First-principles data

Compound  Space group  Case  Functional  Remark  Result
amorphous Si3N4 with 4.3 NH2 and 4.3 NH per nm²  -  reaction N-H* + HfCl4 → N-HfCl3* + HCl at a full inhibitor layer of 2,2,6,6-tetramethyl-3,5-heptanedione (enol) (bound by Hthd + NH2* → C11H19O2* + NH3; 1.7 per nm²), less one molecule per cell,, 1.16 nm² cell, gas at 10 Pa  transition-state theory on HSE06-D3(BJ)//r²SCAN+rVV10  not checked against measurements; its edge-sharing tetrahedra may be unusually reactive; one patch of a glass that a learned potential made; the reference layer relaxed to a lower form; the slab has a lower form; with estimated vibrations  lg(r_net / s⁻¹) per site, competing pathways excluded, T = 150 °C -1.2; lg(r_net / s⁻¹) per site, competing pathways excluded, T = 250 °C 1.5; lg(r_net / s⁻¹) per site, competing pathways excluded, T = 350 °C 3.3
amorphous HfO2 with 0.8 oxygen atoms per nm² of its clean surface exchanged for chlorine at 2 Cl per O  -  reaction O(surface) + 2 HCl(g) → 2 Cl(surface) + H2O(g), A = 1.20 nm² per surface cell  RPBE//r²SCAN+rVV10  not checked against measurements; one patch of a glass that a learned potential made  integral reaction energy at this coverage, averaged from zero coverage -1.84 eV
TiAl3 (titanium trialuminide)  I4/mmm  F at a vacancy trap on the Al sublattice, energetically preferred site on the aluminum sublattice, fluorine adjacent to 2 Ti and 2 Al  RPBE on rescaled r²SCAN geometries  not checked against measurements  vacancy trapping energy of interstitial fluorine neglecting zero-point energy (positive when trapping is favorable) 1.72 eV; trapping energy of interstitial fluorine at the vacancy (positive if trapping is favourable, including r2SCAN zero-point energy) 1.74 eV
a-InGaZnO4 obtained at a quenching rate of 270 K ps⁻¹  -  Ga atom (bonded to 5 O; 3.61 Å from the defect) at an O vacancy holding two H (charge 0; as two H on metals; the missing O was bonded to 3 Zn; nearest metals Zn at 1.6 Å, Zn at 2.1 Å, Zn at 2.3 Å, Zn at 3.1 Å and In at 3.7 Å)  LAK on r²SCAN geometries  such values missed their lab check; a learned potential made the glass  C_Q (e²qQ/h) of ⁷¹Ga 14.8 MHz
neutral I atom interacting with a neutral Os atom in vacuum  -  lowest electronic state found, head-on collision, vs. center-of-mass energy  scalar-relativistic LDA  not checked against measurements; lacks spin-orbit coupling, which matters here  classical turning point at 1 eV 1.915 Å; classical turning point at 3 eV 1.854 Å; classical turning point at 10 eV 1.714 Å; classical turning point at 30 eV 1.520 Å; classical turning point at 100 eV 1.261 Å
OH-terminated amorphous SiO2 (4.1 OH nm⁻²)  -  reaction O-[C4H12NSi]* + Hf(OtBu)4 → O-Hf(OtBu)3* + [C4H12NSi]OtBu (Hf(OtBu)4 = tetrakis(tert-butoxo)hafnium) at a full inhibitor layer of bis(dimethylamino)dimethylsilane (bound by SiMe2(NMe2)2 + H* → SiC4H12N* + C2H7N; 2.1 per nm²), less one molecule per cell,, slab cell with a surface area of 1.45 nm²  optB88-vdW//r²SCAN+rVV10  not checked against measurements; one patch of a glass that a learned potential made; the reference layer relaxed to a lower form; the slab has a lower form  adsorbed-product state energy with respect to the isolated reactants -0.57 eV; reaction energy from the separated reactants to the separated products 0.06 eV
Al0.75Sc0.25N in the flat-layer P6_3/mmc-type hexagonal structure (planarity imposed), 16.7% of cation sites occupied by Ga  -  lattice-matched in plane to wurtzite (0001), biaxially strained by -1%, one SQS supercell (Al28Sc12Ga8N48)  PBEsol  the same calculation in HSE06 missed its lab check  computed band gap Eg (counting any defect levels) 1.84 eV
Ru substituting for Ni at the Σ5 (310)[001] symmetric tilt grain boundary in NiAl with the CsCl structure  -  segregation site: most open Ni, boundary area per solute atom = 0.78 nm²  r2SCAN  not checked against measurements  segregation energy from substitutional solution in the NiAl bulk (negative when the solute is bound) -0.40 eV
Si-terminated IrSi(011) slab with one Sb atom substituted for Si in its uppermost atomic plane  -  shortest axis b, longest axis c  RPBE on rescaled rev-vdW-DF2 geometries  the same calculation in rev-vdW-DF2 missed its lab check on pure metals  ΔE_sub (Sb from SbH3(g) − 3/2 H2(g), Si to Si(s)) -1.14 eV
bare Ru(0001)  -  reaction HfCp(NMe2)3 → C11H22HfN3* + H* (by C-H scission; HfCp(NMe2)3 = (cyclopentadienyl)tris(dimethylamido)hafnium) at a full inhibitor layer of trimethoxy(propyl)silane (bound by Si(nPr)(OMe)3 → SiC6H15O3* + ½ H2; 1.9 per nm²), 1.57 nm² cell, gas at 10 Pa  transition-state theory on optB88-vdW//r²SCAN+rVV10  not checked against measurements; an unconfirmed saddle; assumes that the H is carried off; the inhibitors move aside, over an unknown barrier; with estimated vibrations  lg(r_net / s⁻¹) per site, competing pathways excluded, T = 150 °C -16.2; lg(r_net / s⁻¹) per site, competing pathways excluded, T = 250 °C -14.5; lg(r_net / s⁻¹) per site, competing pathways excluded, T = 350 °C -13.2
gaseous ZrCl4(py)  -  name: tetrachloro(pyridine)zirconium  ωB97X-D3(BJ)  -  largest Cl–Zr–N bond angle 178 °
the reaction Ni(dmap)* → Ni(CH3N(CH3)CH2C(CH3)O)* + H* on Ni-terminated δ-Ni2Si(100) (axes b < a < c)  -  dmap: 1-dimethylamino-2-propoxide  r²SCAN+rVV10//rev-vdW-DF2  this method puts whole depositions too far uphill  reaction energy with each species adsorbed separately 0.28 eV
the aqueous cleavage of the Si-O bond of SiF3-OB(OH)3⁻ (a cluster model of borosilicate glass) by H3PO4  -  3 further explicit waters, etchant at 1 mol/L, associative path  LC-ωPBE-D3(BJ)/SMD//B3LYP-D4  this method missed its lab check  Gibbs free energy of the third intermediate (adduct) relative to the separated reactants at 25 °C -13.8 kJ/mol; Gibbs free energy of the fourth intermediate (adduct) relative to the separated reactants at 25 °C 9.2 kJ/mol; free-energy difference at 25 °C (fifth transition state, with Si–O cleavage, minus separated reactants) 13.6 kJ/mol; Gibbs free energy of the product complex relative to the separated reactants at 25 °C -4.4 kJ/mol
clean W(110) surface  -  MoO2Cl2 adsorbed on a full inhibitor layer of acetylacetone (enol) (bound by Hacac → C5H7O2* + ½ H2; 2.7 per nm²), less one molecule per cell,, 1.48 nm² slab cell, gas phase at 10 Pa  transition-state theory on r²SCAN+rVV10  not checked against measurements; with estimated vibrations  log10 θeq of the intact molecule at 400 °C, neglecting reactions 0.0
clean RuAl(110) slab  -  Cl atom (in Cl2MoO2; bonded to Mo, and to Ru of the surface) of reacted MoO2Cl2 (split into Cl2MoO (on Al and Ru) and O (on Al and Ru)), adsorption density 1.00 nm⁻²  r²SCAN ΔSCF on r²SCAN+rVV10 geometries  its lab check passed, but had no case like this; other products may be lower  Fermi-referenced Cl 2p3/2 XPS binding energy calibrated to a single measured peak 198.77 eV
the reaction CH3N(CH)CCH* → CH3NCCH* + CH* on Al/Co-terminated CoAl(110)  -  -  rev-vdW-DF2  -  N–C distance in the transition state, breaking bond 2.03 Å; magnitude of the TS imaginary frequency with the slab atoms held fixed 301 1/cm; q_Bader(ads) at the TS -1.90 e; ZPE difference between transition state and initial state -0.10 eV
gaseous Ru(guan)3  -  guan: N,N'-diisopropyl-2-dimethylamidoguanidinato  ωB97M-V//PBE0-D3(BJ)  -  ground-state 2S+1 2
ZnO (P63mc) at a doping level of 1.2×10²¹ cm⁻³ (2.78% substitution of Zn by Ga)  -  without spin-orbit coupling, periodic arrangement of neutral dopant atoms, undoped bulk r2SCAN cell dimensions  HSE06 on r²SCAN geometries  not checked against measurements  rms electron–defect scattering matrix element of the dopant multiplied by supercell volume Ω, for q = 0.60 Å⁻¹ at 1.05 eV from the conduction band edge 54 eV Å³
OSG (SiCOH) with two methyl groups per three Si atoms (modeled as Si27C18O45H54)  -  one NH3 molecule, energetically preferred site in one glass model, centered 2.44 Å from the nearest atom of the unperturbed network, closest approach H–H at 2.39 Å, guest at rest  r²SCAN+rVV10  the glass is a bond-switching model  atoms-in-molecules (AIM) net molecular charge 0.02 e; greatest distance between bonded atoms of the molecule 1.020 Å; displacement of the most displaced atom of the amorphous host 0.24 Å; energy cost of deforming the glass 0.03 eV
C on B's site beside P on N's site in free-standing monolayer h-BN  -  -  HSE06  such sites, shapes and spins missed their lab check  Bader charge of C for the defect in charge state -1 0.00 e; shortest P–C bond length, charge state -1 1.85 Å; Bader charge of P for the defect in charge state -1 0.10 e
Si0.5Ge0.5(100)-(2×1), with one Cl on each dimer atom  -  reaction SiH4 → SiH3* + H* (opening one of the surface's Si-Ge bonds), 1.22 nm² cell  optB88-vdW//r²SCAN+rVV10  r2SCAN+rVV10 missed its lab check on barriers; one random arrangement of the alloy  ETS − EIS, with the adsorbed state as initial state (IS) 1.81 eV; apparent barrier (transition state vs. separated reactants) 1.62 eV
thermal ALD of CuAl2 on Al-terminated θ-CuAl2(001) from Cu(hfac)(vtms), then Al(N(CH3)2)3, then H2  -  doses: 10 Pa for 2 s then 100 Pa for 10 s then 100 Pa for 10 s, with 5 s purges, hfac: hexafluoroacetylacetonate, vtms: vinyltrimethylsilane, SiC5H12  a mean-field microkinetic model on RPBE//rev-vdW-DF2 (worse than guessing on published processes)  this model missed its lab check; the model has no sink for the precursor's carbon, so any that stays limits growth; saturation is unsure, as dense layers rebuild the surface; no growth of CuAl2, with solid Al2O3 favoured; that may be false, as this functional puts deposition too far uphill  net GPC (Al, 100 °C) 0.00 atoms/nm²; net GPC (Cu, 100 °C) 0.00 atoms/nm²
cubic aluminum antimonide  -  N_Sb, neutral charge state  PBEsol  -  N–Al distance to the 4 nearest Al neighbors 2.04 Å; radial force constant kr between N and each of its 4 nearest Al neighbours 2.9 eV/Å²
Ti(NEt2)4 adsorbed on hydroxylated α-Al2O3(0001), with 15.3 bridging OH per nm²  -  coverage 0.73 per nm², intact  rev-vdW-DF2//r²SCAN+rVV10  not checked against measurements  E_ads (negative for stable adsorption) -1.00 eV
NH(a) → H(a) + N(a) dissociation step on the Ir(211) facet  -  -  rev-vdW-DF2  -  N–H distance in the transition state, breaking bond 1.41 Å; magnitude of the TS imaginary frequency with the slab atoms held fixed 1325 1/cm; q_Bader(ads) at the TS -0.58 e; ZPE difference between transition state and initial state -0.18 eV
a-In–Ga–Zn–O with cation ratio In:Ga:Zn = 1:4:1  -  O atom (bonded to 3 Ga at 1.88 to 1.99 Å), undefected host, quenched structure no. 1  r2SCAN  such values missed their lab check; a learned potential made the glass  electric quadrupole coupling constant C_Q of the O-17 nucleus 4.12 MHz; asymmetry parameter η of the electric field gradient tensor 0.17
gas-phase dissociative electron attachment e⁻ + Ge(allyl)Me3 → GeMe3⁻ + allyl  -  -  B2GP-PLYP-D3(BJ)//ωB97X-D3(BJ)  not checked against measurements  thermochemical threshold at 0 K 1.66 eV
neutral Mo atom interacting with a neutral W atom in vacuum  -  lowest electronic state found, head-on collision, vs. center-of-mass energy  scalar-relativistic MP2  not checked against measurements; lacks spin-orbit coupling, which matters here; less sure, as one determinant describes the pair poorly; far from CCSD(T), as second order isn't enough  classical turning point at 1 eV 1.552 Å; classical turning point at 3 eV 1.533 Å; classical turning point at 10 eV 1.470 Å; classical turning point at 30 eV 1.338 Å
Ta in place of one Si atom in the top plane of the Si-terminated hexagonal MoSi2(10-11) surface  -  -  rev-vdW-DF2  this method missed its lab check on pure metals  E_sub (Ta replacing Si, solid Ta and Si as references) 1.19 eV; energy change on moving the impurity to this site from an equivalent site 4.5 Å below the surface -0.50 eV
NH2NH adsorbed on Mo(110) precovered with 7.1 F per nm²  -  1.12 nm² cell  optB88-vdW//rev-vdW-DF2  the same calculation in rev-vdW-DF2 missed its lab check on clean surfaces; the layer rearranges into a higher form than its reference, and a lower one may exist  E_form using NH3 gas and H2 gas as references -0.13 eV; E_ads − E_ads(clean surface), positive if weaker 0.27 eV
CNH2 adsorbed on Si-terminated ZrSi2(021) (axes c < a < b)  -  -  rev-vdW-DF2  -  net adsorbate charge (Bader partitioning of the electron density) -1.23 e; ΔΦ_ads at an area of 0.92 nm² per adsorbate -0.66 eV; ω_max of the adsorbate (harmonic) 3411 1/cm
gas-phase dissociation CH2=C=O⁺ → CO⁺ + CH2  -  parent molecule: ketene  ωB97M-V//ωB97X-D3(BJ)  not checked against measurements; unsure, as CCSD(T) disagrees  0 K dissociation energy 8.08 eV